Computed values

r2SCAN meta-GGA predicts that ordered HgSe0.25Te0.75 (space group P3m1) (remark: without LO-TO splitting) has a top zone-centre optical mode of 158 cm⁻¹. HSE06 hybrid DFT predicts that InAu2Si3 (space group P-4m2) has a formation energy per atom of 0.24 eV atom⁻¹. HSE12s+SOC gives Zr3Si4C7 (space group R3m) a volume of 12.7 Å3/atom. HSE06 hybrid DFT predicts that MoN2 (molybdenum dinitride) (space group P-6m2) ((0001) biaxial strain, ε = +2.25%) has a theoretical min. direct gap of 1.467 eV. DFT (PBEsol) predicts that ZrHf3Ba4O12 (space group P4/mmm) (remark: without LO-TO splitting) has a top zone-centre optical mode of 735 cm⁻¹. BEEF-vdW gives V2WNbSi4 (space group Pmm2) a N(E) within ~0.2 eV of EF of 0.563 states/eV per atom. N12 predicts that Ba2ScSbO6 (space group Fm-3m) (+0.75% biaxial strain in the (001) plane) has an εs of 23.0. Experiment gives unstrained Ba2ScSbO6 (tetragonal) a static permittivity of 24.3 (at 1 MHz). DFT (PBEsol) predicts that GaIn4AsSb4 (space group Imm2) ((001) biaxial strain, ε = +2.4%) has a theoretical VBM–CBM gap of 0.00 eV. DFT (PBEsol) predicts that Cu2AuPtPd (space group Cm) has a lowest zone-centre optic mode frequency (negative when imaginary) of 100.1 cm⁻¹. PBEsol+SOC gives Ru2C (space group Pnnm) (on the lattice of Co2C) a N(E) within ~0.2 eV of EF of 0.802 states/eV per atom. HSE06 hybrid DFT predicts that AlCuMo2 (space group P4/mmm) (remark: without LO-TO splitting) has a top zone-centre optical mode of 342 cm⁻¹. rVV10 gives PtSn3S6Se2 (space group P3m1) a formation energy per atom of -0.43 eV atom⁻¹. vdW-DF-C09 predicts that Mo3NbTi4C4 (space group R3m) has a theoretical VBM–CBM gap of 0.00 eV. DFT (PBEsol) predicts that AgBS2 (space group Cc) (at a pressure of 4 GPa) (remark: doubtful) has an εs of 10.0. r2SCAN meta-GGA predicts that BiTi2NaO6 (space group R3) has an εs of 78.6. As measured, Bi0.5Na0.5TiO3 (alloy, perovskite, rhombohedral, R3c) has a static permittivity of 705 (ceramic, 298 K, at 100 kHz, 95% dense, LCR meter). HSE06 hybrid DFT predicts that BiLaSr2O6 (space group R-3) (using the Ca2LaBiO6 cell parameters) has a lowest zone-centre optic mode frequency (negative when imaginary) of 61.13 cm⁻¹. HLE16 predicts that BeKAs (space group P-6m2) (remark: doubtful) has a harmonic average of the effective mass of holes over crystal directions of 0.415 mₑ. vdW-DF predicts that chalcopyrite CuBS2 (uniaxially strained by +0.5% along [110]) has a volume of 15.4 Å3/atom. mBEEF predicts that ThRbCsGeS4 (space group P2/m) has a volume of 29.7 Å3/atom. DFT (PBEsol) gives K2CaH3F (space group Immm) (+0.5% biaxial strain in the (001) plane) a lowest zone-centre optic mode frequency (negative when imaginary) of 65.16 cm⁻¹. TPSS predicts that InIr2Sc (space group P4/mmm) has a formation energy per atom of -0.65 eV atom⁻¹. DFT (PBEsol) gives MoLi2Br6 (space group R-3) a magnetic moment per atom of 0.22 μ_B/atom. r²SCAN+D3(BJ) gives 2H-niobium disulfide (space group P63/mmc) (uniaxially strained by +3% along [11-20]) a mean lateral strain ε_lat of -0.727 %. HSE06 hybrid DFT gives Sn2HfS2Se4 (space group P3m1) a theoretical VBM–CBM gap of 1.29 eV.